[r2SCAN] β-gallium oxide, calcium at the gallium position neighboring iron at the gallium position, minimum-energy configuration at every charge state (remark: the supercell may bias an open shell's anisotropy; not checked against measurements): lowest eigenvalue of the elastic dipole tensor in charge state -1, with the Fermi level at the VBM (positive for lattice expansion) = 15.1 eV, elastic dipole tensor, middle principal component, q = -1, EF at VBM, positive if the defect expands the lattice = 16.3 eV, P_max(q = -1, EF = E_VBM), largest eigenvalue of the elastic dipole tensor (positive = expansion) = 18.3 eV
[LAK on r2SCAN geometries] amorphous multicomponent oxide with In, Ga and Zn cations in a mole ratio of 3:2:1, O atom (bonded to 2 In and 1 Ga; to 2 In, 1 Ga and 1 Zn without the defect; 2.59 Å from the defect) at an O vacancy holding one H (charge -1; as H on metal; the missing O was bonded to 1 In, 1 Ga and 1 Zn; nearest metals In at 1.7 Å, Ga at 1.8 Å, Ga at 2.7 Å, Ga at 3.1 Å and In at 3.7 Å) (remark: such values missed their lab check; a learned potential made the glass; metals trap two of the electrons, and in HSE06 such forms are almost never as stable as charge +1; includes a lasting rearrangement of the glass): ¹⁷O quadrupole coupling constant (C_Q) = 4.38 MHz
[HSE06 ΔSCF on r2SCAN+rVV10 geometries] bixbyite-phase Y2O3 (111) surface after fluorination (3.1 × 10¹⁴ bridging F atoms/cm²), C atom (in C5HF6O2; bonded to O and 2 C; one of 2 alike) of reacted hexafluoroacetylacetone (enol) (split into C5HF6O2 (on Y) and H (on O)), surface concentration Γ = 0.52 nm⁻² (remark: not checked against measurements; other products may be lower; less sure, as electrons probably drifted into a level that the hole pulls down): core-level C 1s binding-energy shift (relative to C bonded to O and 2 C in gaseous Hhfac, a mean over 2 such atoms) = -1.82 eV
[PBEsol on r2SCAN geometries] tetragonal α-cristobalite SiO2(101) with 4.9 singly hydroxylated Si per nm², one impact of a neutral 50 eV Ar atom, incident along the normal, aimed at a point 0.1 Å from the highest Si atom, on a line that passes 0.87 Å from O at the top and 1.68 Å from H 0.1 Å above the top, slab at 0 K, at the moment of the greatest force on the projectile (remark: not checked against measurements; one trajectory, not a mean): potential energy with respect to the substrate at rest and the projectile at infinite separation = 15.71 eV
[LDA] Hf0.5Zr0.5O2, tetragonal, S.G. P42/nmc, cation sites 6.25% Zn and 6.25% W, cell and ions relaxed to zero stress, single Hf14Zr14Zn2W2O64 SQS cell (remark: not checked against measurements): minimum pseudocubic lattice parameter = 5.009 Å, bpc (apc ≤ bpc ≤ cpc) = 5.014 Å, longest pseudocubic lattice parameter = 5.149 Å
[r2SCAN+rVV10] FE Hf0.5Zr0.5O2 (orthorhombic, Pca21, (001) orientation) contacted on both sides by TaN(001) electrodes shorted together, d = 8 cation planes, ordered cation sublattice, B1-phase TaN strained to be commensurate with the film, one domain, abrupt junctions, P referred to the cubic fluorite parent phase (remark: not checked against measurements; the electrode is strained by up to 6.9%): E⊥ in the film (normal to the film plane, negative if opposing P) = -2.9 MV/cm
[PBEsol on r2SCAN geometries] zirconium disilicide in Cmcm, orthorhombic, Ga_i diffusion, axis convention c < a < b (remark: not checked against measurements): diffusion barrier along [100] = 0.97 eV, barrier to migration parallel to the (010) plane = 1.00 eV, upper limit on the migration energy for diffusion in all three dimensions = 3.74 eV, transition-state solution energy of Ga, highest saddle, vs. elemental bulk Ga = 3.79 eV
[HSE06 on r2SCAN geometries] amorphous InGaO_x (In/Ga = 2/1), O atom (bonded to 1 In and 2 Ga; 3.31 Å from the defect) at an O vacancy holding two H (charge 0; as two H on metals; the missing O was bonded to 1 In and 2 Ga; nearest metals Ga at 1.9 Å, Ga at 2.0 Å, In at 2.5 Å, In at 3.1 Å and In at 3.3 Å) (remark: such values missed their lab check; a learned potential made the glass): ¹⁷O quadrupole coupling constant (C_Q) = 5.90 MHz
[r2SCAN+rVV10] bare W(110), surface W atom (bonded to 10 W, and to O of the adsorbate; 0.1 Å above the adsorbate-free surface's top heavy atom) beside intact adsorbed RuCpEt(CO)2, coverage 0.88 per nm²: shortest W–W bond length = 2.69 Å, longest W–W bond length = 3.21 Å, interatomic distance of the W-O bond (substrate to adsorbate) = 2.24 Å
[binary-encounter-Bethe (BEB) theory on Hartree-Fock orbitals with an ωB97M-V threshold] gaseous BS, name: boron monosulfide (remark: not checked against measurements): total cross section for ionization by electron impact at 12 eV = 0.209 Å²
[r2SCAN on r2SCAN+rVV10 geometries] fluorosilicate glass (SiOF) with 7% F (modelled as Si36F8O68), reaction Si-O + HBr → Si-Br + H-O of one molecule with one Si-O bond, mean over 3 typical bonds (remark: barely checked against measurements; the glass is a bond-switching model; probably about 0.2 eV too low, to judge by coupled cluster on molecules; at some sites the attacked bond doesn't fully break): transition state energy ETS (referenced to the free gas and pristine glass) = 2.00 eV, energy barrier relative to the most stable pre-reaction complex at the bond = 1.96 eV
[LDA on r2SCAN+rVV10 geometries] WSi2(110)/wz-ZnO(0001)/WSi2(110) stack in short circuit, 8 cation planes, WSi2 (tetragonal) pseudomorphically strained to the film, idealized sharp single-domain stack (remark: the same calculation in r2SCAN+rVV10 missed its lab check; the electrode is strained by up to 5.8%; carriers spilled into the film in r2SCAN+rVV10, so barriers and fields reflect a pinned band edge, not the interface; includes any change in the interface's bonding): electron barrier change ΔΦn upon polarization switching (away from the electrode minus toward it) = -0.91 eV
[ωB97M-V/SMD//B3LYP-D4 with no outer waters] aqueous species Ce(C4H4O4)(H2O)8⁺, capped square antiprismatic, doublet, ligand bound by 1 carboxyl O; ligand, in any protonation state: succinate: IAO charge on Ce = 1.45 e, intrinsic atomic orbital charge on the succinate ligand = -1.40 e, ⟨q_IAO⟩ of the H₂O ligands = 0.12 e, IAO charge on the most positive H = 0.427 e, Ce spin population = 1.01
[rev-vdW-DF2//r2SCAN+rVV10] OH-terminated α-Al2O3(0001) with a bridging-OH coverage of 15.3 per nm², reaction O-H* + O-ZrCl3* → (O)2ZrCl2* + HCl (later ligand exchange; following O-H* + ZrCl4 → O-ZrCl3* + HCl; the grafted Zr is bonded to one O and two OH of the surface), 1.37 nm² slab cell (remark: not checked against measurements): energy change of reaction to the separated products at the most favorable site identified = 1.45 eV
[DD-PBE0 on HSE06 geometries] alpha-quartz germanium dioxide in P3_121, trigonal, aluminum at the germanium position, charge 0, spin 1/2, about C1 symmetry, nucleus: Ge with 4 O at 1.71 to 1.75 Å, 3.48 Å from the atom with the most spin (remark: HSE06, which gave the structure, may spread the hole too far; the isotropic part lacks core polarization): isotropic component of the germanium-73 hyperfine tensor = 0.59 MHz, ⁷³Ge anisotropic hf coupling A_aniso (A∥ = A_iso + 2A_aniso) = -0.06 MHz
[r2SCAN] non-polar orthorhombic (Pbcn) Hf0.5Zr0.5O2 with C on 3.12% of the anion sites and compensating vacancies on 3.12% of the O sites, cell and ions relaxed to zero stress, single Hf16Zr16C2O60 SQS cell (remark: not checked against measurements): minimum pseudocubic lattice parameter = 4.941 Å, bpc (apc ≤ bpc ≤ cpc) = 5.215 Å, longest pseudocubic lattice parameter = 5.728 Å